Calculated properties

r2SCAN meta-GGA predicts that B dopant at the fcc-Cu Σ7(111) twist GB (solute on the most highly compressed Cu site, 1.16 nm² of boundary per solute atom) (remark: this method missed its lab check) has an energy of the segregated solute minus that of the solute on an interstitial site in bulk Cu of 0.11 eV.